ωB97M-V//ωB97X-D3(BJ) run on gaseous MoCl(CO)3⁻, anion of: tricarbonylchloromolybdenum finished: ground-state spin multiplicity = 1
DFT (r2SCAN) run on HfO2 (polar orthorhombic Pca2₁) doped with Y on 6.25% of the cation sublattice and charge-balanced by vacancies on 1.56% of O sites, (001) film at -2% biaxial strain, one quasi-random Hf30Y2O63 cell, single domain, axis 1 the long one and 3 along the polarization as counted from fluorite (remark: not checked against measurements) finished: elastic constant C11 = 441 GPa, elastic constant C22 = 408 GPa, elastic constant C33 = 428 GPa, elastic constant C23 = 149 GPa, elastic constant C13 = 139 GPa, elastic constant C12 = 194 GPa
ωB97M-V//r2SCAN+rVV10 run on amorphous HfO2 with 6.7 OH/nm², reaction O-H* + HfCp(NMe2)3 → O-Hf(C5H5)(NMe2)2* + HNMe2 (HfCp(NMe2)3 = (cyclopentadienyl)tris(dimethylamido)hafnium) at a full inhibitor layer of acetylacetone (enol) (bound by Hacac + OH* → C5H7O2* + H2O; 3.3 per nm²), 1.19 nm² cell (remark: not checked against measurements; a surface atom is drawn up, over an unknown barrier; one patch of a glass that a learned potential made) finished: reaction energy (from the separated reactants to the adsorbed products) = 0.54 eV, reaction energy (from the separated reactants to the separated products) = 0.79 eV
r2SCAN on HSE06 geometries run on β-silicon nitride, Fe substitutional on Si (Fe_{Si}), charge 0, spin 2, about Cs symmetry, nucleus: Si with 4 N at 1.73 to 1.74 Å, 3.02 Å from the atom with the most spin (remark: the ground state is unsure; the isotropic part lacks core polarization) finished: isotropic ²⁹Si hyperfine coupling a = -2.99 MHz, axial ²⁹Si hyperfine coupling b (A∥ = a + 2b) = -0.70 MHz
transition-state theory on r2SCAN+rVV10 run on amorphous SiO2 with 4.1 OH/nm², bis(ethylcyclopentadienyl)ruthenium adsorbed on a full inhibitor layer of CF3COOH (bound by CF3COOH + OH* → C2O2F3* + H2O; 3.4 per nm²), less one molecule per cell,, 1.45 nm² cell (remark: not checked against measurements; one patch of a glass that a learned potential made; the slab has a lower form; with estimated vibrations) finished: Arrhenius activation energy of molecular desorption (250 °C) = 0.73 eV, log10 of the prefactor of molecular desorption in s⁻¹ (250 °C) = 18.2, log10 of the rate constant of molecular desorption in s⁻¹ (150 °C) = 9.5, log10 of the rate constant of molecular desorption in s⁻¹ (250 °C) = 11.2, log10 of the rate constant of molecular desorption in s⁻¹ (350 °C) = 12.3
B2GP-PLYP-D3(BJ)//ωB97X-D3(BJ) run on gaseous nOctSH, name: 1-octanethiol (remark: not checked against measurements; the ion is at best metastable) finished: adiabatic electron affinity (the anion is in loosely held pieces) = -0.50 eV, anion vertical detachment energy (the anion is in loosely held pieces) = 2.53 eV
r2SCAN-D4//ωB97X-D3(BJ) run on gas-phase dissociative electron attachment e⁻ + AlCl2(NHMe) → AlCl(NHMe) + Cl⁻ (remark: not checked against measurements) finished: thermochemical threshold energy at 0 K = 1.43 eV
DFT (r2SCAN) run on amorphous indium gallium oxide with an atomic In:Ga ratio of 1:5, O atom (bonded to 1 In and 2 Ga; 2.81 Å from the defect) at interstitial H (charge -1; as H on metal; nearest metals Ga at 1.6 Å, In at 2.5 Å, Ga at 3.0 Å, Ga at 3.2 Å and Ga at 3.5 Å) (remark: not checked against measurements; a learned potential made the glass; usually not the lowest form at this charge; without the cell's charged background, about 0.2 eV higher per unit of positive charge; with the core hole its sign may differ) finished: initial-state O 1s binding-energy shift (relative to its element's mean in the defect-free film) = -0.11 eV, initial-state O 1s binding-energy shift (relative to the same atom without the defect) = -0.12 eV
DD-PBE0 on HSE06 geometries run on diamond cubic silicon in Fd-3m, Fe interstitial paired with a substitutional Ga dopant (Fe_{i}–Ga_{Si}), charge 0, spin 3/2, about C3v symmetry, nucleus: Fe with 9 Si at 2.44 to 2.80 Å and 1 Ga at 2.49 Å, part of the defect and with the most spin finished: net spin on the atom (in its Voronoi cell) = 2.568 electrons
rev-vdW-DF2 run on CCHC(C)CHCHCC adsorbed on Ru(0001) precovered with 3.9 O per nm², 1.02 nm² cell (remark: this method missed its lab check on clean surfaces; the layer rearranges into a higher form than its reference, and a lower one may exist) finished: formation energy (against CH4(g) and H2(g)) = 9.59 eV, change in adsorption energy from the clean surface (positive if weaker) = 1.38 eV
PBEsol at r2SCAN's lattice run on IGZO (InGaZnO4) in P2/m, native O interstitial paired with a Sn substitutional on Ga (O_{i}–Sn_{Ga}), Ga and Zn ordered in rows, charge -1, Cs symmetry (remark: further local modes may be missing) finished: mean distance from O to 2 Zn neighbours (for the defect's O) = 1.873 Å
LAK on r2SCAN geometries run on amorphous InGaZnO_x (In/Ga/Zn molar ratio 2/2/1), O atom (bonded to 3 Ga; 3.59 Å from the defect) at interstitial H (charge -1; as a hydroxyl; nearest metals Zn at 2.3 Å, Ga at 2.4 Å, Ga at 2.4 Å, In at 2.8 Å and In at 2.9 Å) (remark: such values missed their lab check; a learned potential made the glass; it may ionize in a larger cell; metals trap two of the electrons, and in HSE06 such forms are almost never as stable as charge +1) finished: quadrupole coupling C_Q of ¹⁷O = 5.02 MHz
r2SCAN-D4//ωB97X-D3(BJ) run on SbOCl + Cl channel of gas-phase SbOCl2 dissociation (remark: not checked against measurements) finished: bond dissociation energy at 0 K = 1.89 eV
HSE06 ΔSCF on r2SCAN+rVV10 geometries run on amorphous Al2O3 with 7.2 OH groups/nm², F atom (in a molecule with no bond to the surface; bonded to C; one of 3 alike) of intact adsorbed CF3COOH, coverage 0.90 per nm² (remark: not checked against measurements; one small patch, and a learned potential made the glass; the surface is metastable, as it has a lower form; at best metastable, as a reacted form is lower) finished: core-level F 1s binding-energy shift (relative to F bonded to C in gaseous CF3COOH) = -0.99 eV
ωB97X-D3(BJ) run on gaseous TaCl3(NH2)⁻, singlet, anion of: amidotrichlorotantalum finished: Hirshfeld charge on the Ta atom = 0.16 e, least positive Hirshfeld charge on one Cl atom = -0.33 e, most positive Hirshfeld charge on one Cl atom = -0.31 e, Hirshfeld charge on the amido ligand = -0.21 e
harmonic transition-state theory on optB88-vdW//rev-vdW-DF2 run on the reaction W(CO)5* → W(CO)4* + CO* on Si-terminated tetragonal WSi2(112) (remark: the same calculation in rev-vdW-DF2 missed its lab check on barriers) finished: log10 of the forward rate constant in s⁻¹ (200 °C) = 6.1, log10 of the forward rate constant in s⁻¹ (300 °C) = 7.4, log10 of the forward rate constant in s⁻¹ (400 °C) = 8.3, log10 of the backward rate constant in s⁻¹ (300 °C, per site at unit coverages) = 5.3
PBEsol + Boltzmann transport run on CsCl-type RuAl(110) with an ordered adlayer of one O atom per primitive surface cell, primitive surface cell (remark: the same calculation in r2SCAN missed its lab check on pure metals; the layer's order was imposed; the layer has no moiré or disorder to scatter from) finished: diffuseness 1 - p of electron scattering (share of drift momentum lost, 0 if specular) = 0.478, added resistivity times thickness per surface of a thick film (averaged over current directions) = 5.20 μΩ cm nm, added resistivity times thickness per surface of a thick film (current along [001]) = 0.57 μΩ cm nm, added resistivity times thickness per surface of a thick film (current along [1-10]) = 9.83 μΩ cm nm
r2SCAN-D4//ωB97X-D3(BJ) run on gas-phase ion-pair formation e⁻ + Hhfac → CF3C(OH)CC(O)CF3⁺ (rearranged) + H⁻ + e⁻, parent molecule: hexafluoroacetylacetone (enol) (remark: not checked against measurements) finished: thermochemical threshold energy at 0 K = 13.63 eV
ωB97M-V//r2SCAN+rVV10 run on GaN(0001) with OH (θ = 0.75) and H2O (θ = 0.25) coadsorbed on separate surface Ga atoms, etch step *Ga + *OH + HF(g) → *Ga-F + H2O(g) (HF turning OH into H2O), 1.05 nm² cell (remark: not checked against measurements; a higher saddle may lie on the way; the polar slab has an unscreened field; the saddle covers only a later part of the step; the surface is metastable, as it has a lower form) finished: activation barrier (from the start of the path) = 0.26 eV, transition-state energy (relative to the separated reactants) = -0.53 eV, overall barrier (largest rise from any state to a later one, desorption included) = 0.55 eV
ωB97M-V//ωB97X-D3(BJ) run on gas-phase dissociation BCl2(NHtBu) → BCl(NHtBu) + Cl (remark: not checked against measurements) finished: bond dissociation energy at 0 K = 5.21 eV
LAK on r2SCAN geometries run on In2O3 (amorphous), O atom (bonded to 3 In; 3.81 Å from the defect) (the lower in coupling of 2 such) at interstitial H (charge -1; as a hydroxyl; nearest metals In at 2.6 Å, In at 2.7 Å, In at 2.8 Å, In at 2.8 Å and In at 3.1 Å) (remark: such values missed their lab check; a learned potential made the glass; it may ionize in a larger cell; metals trap two of the electrons, and in HSE06 such forms are almost never as stable as charge +1; includes a lasting rearrangement of the glass) finished: quadrupole coupling C_Q of ¹⁷O = 2.93 MHz
rev-vdW-DF2 run on O substituting for one Si atom in the top layer of the Co/Si-terminated CoSi(100) surface, O relaxes off the site (remark: this method missed its lab check on pure metals) finished: segregation energy (from the like site 4.4 Å deep, negative if this site is favored) = -1.76 eV
r2SCAN+rVV10 run on MeSH adsorbed on hydroxylated monoclinic ZrO2(-111), with 4.5 bridging OH per nm², coverage 0.75 per nm², reacted: split into CH3S (on Zr) and H (on O), 1 S-H bond opened (remark: not checked against measurements; other products may be lower) finished: reactive adsorption energy from the gas (negative if exothermic) = -1.03 eV
LAK on r2SCAN geometries run on amorphous In-Ga-Zn oxide (In:Ga:Zn = 2:1:2), O atom (bonded to 3 In; 2.94 Å from the defect) at interstitial H (charge -1; as H on metal; nearest metals Zn at 1.6 Å, Ga at 1.8 Å, In at 3.0 Å, Zn at 3.5 Å and In at 3.5 Å) (remark: such values missed their lab check; a learned potential made the glass; usually not the lowest form at this charge; includes a lasting rearrangement of the glass) finished: quadrupole coupling C_Q of ¹⁷O = 5.03 MHz
B3LYP-D4/C-PCM run on neutral aqueous hydrolysis of the Si–N linkage in a Si(OSiH3)2(NH2)-NHSiH3 cluster representing silicon oxynitride, 3 further explicit waters, in pure water, associative path (remark: this method missed its lab check; ωB97M-V's Si-N barriers are far below those from measured etch rates) finished: Gibbs energy rise at 25 °C (between the two points that set ωB97M-V's barrier) = 91.8 kJ/mol
r2SCAN+rVV10 run on substitutional Hf on the Al site at the 180° domain wall lying in the (11-20) plane of wurtzite AlN, the armchair inversion boundary, charge +1, one defect per 107 Å² of wall, wall moving held flat (remark: not checked against measurements) finished: barrier for the same area of wall without the defect = 2.042 eV
scalar-relativistic CCSD(T) run on isolated system of one neutral aluminum atom and one neutral krypton atom, lowest electronic state found, classical scattering by the repulsive part of the potential, by centre-of-mass energy (remark: not checked against measurements) finished: momentum-transfer cross section (at 100 eV) = 3.79 Å², momentum-transfer cross section (at 300 eV) = 2.05 Å², momentum-transfer cross section (at 1000 eV) = 1.00 Å², momentum-transfer cross section (at 3000 eV) = 0.457 Å²
r2SCAN+rVV10 run on In/Gd co-substituted wurtzite AlN with cation-site fractions of 16.7% In and 16.7% Gd, stress-free, one quasi-random Al32In8Gd8N48 cell, single domain (remark: not checked against measurements) finished: piezoelectric constant e33 = 1.52 C/m², piezoelectric constant e31 = -0.63 C/m², piezoelectric constant e15 = -0.43 C/m², piezoelectric constant e31,f of a clamped film = -1.23 C/m²
transition-state theory on optB88-vdW//r2SCAN+rVV10 run on OH-covered Cu2O(100) (5.6 bridging OH per nm²), a model for native Cu oxide, reaction HfCpCl3 → Hf(C5H5)Cl2* + Cl* (with one of the surface's OH pulled off it and onto the Hf, so that the unit has no bond to the surface; HfCpCl3 = trichloro(cyclopentadienyl)hafnium), 1.43 nm² cell, gas at 10 Pa (remark: r2SCAN+rVV10 missed its lab check on sticking probabilities; an approximate top, which may be no true saddle; includes a rearrangement of the surface; with estimated vibrations) finished: log10 of the rate constant of the reaction from the adsorbed state in s⁻¹ (250 °C) = 12.2
r2SCAN+rVV10 run on bare W(110), reaction Hf(MeCp)2Me(OMe) → C14H19HfO* + H* (by C-H scission; Hf(MeCp)2Me(OMe) = methoxo(methyl)bis(methylcyclopentadienyl)hafnium) at a full inhibitor layer of acetylacetone (enol) (bound by Hacac → C5H7O2* + ½ H2; 2.7 per nm²), 1.48 nm² cell (remark: an unconfirmed saddle) finished: Bader charge of the reacting C atom at the transition state = 0.38 e, Bader charge of the reacting H atom at the transition state = -0.18 e
DFT (r2SCAN) run on amorphous gallium zinc oxide with an atomic Ga:Zn ratio of 1:5, O atom (bonded to 1 Ga and 3 Zn; 2.99 Å from the defect) at an O vacancy holding two H (charge 0; as two H on metals; the missing O was bonded to 4 Zn; nearest metals Zn at 1.7 Å, Zn at 1.8 Å, Zn at 2.8 Å, Zn at 2.9 Å and Zn at 3.7 Å) (remark: not checked against measurements; a learned potential made the glass; with the core hole its sign may differ) finished: initial-state O 1s binding-energy shift (relative to its element's mean in the defect-free film) = 0.12 eV, initial-state O 1s binding-energy shift (relative to the same atom without the defect) = -0.27 eV
B3LYP-D4/C-PCM run on the second transition state in the aqueous cleavage of the Si-Si bond of Si(SiH3)(SnH3)(OH)-SiH3 (a cluster model of SiGeSn) by HF, 3 further explicit waters, etchant at 1 mol/L, associative path; at this point: Si-Si breaks and 2 H transfers (remark: a structure keeps a stray imaginary mode) finished: Si-Si distance (bond to the leaving group) = 3.609 Å, magnitude of the imaginary frequency = 57 cm-1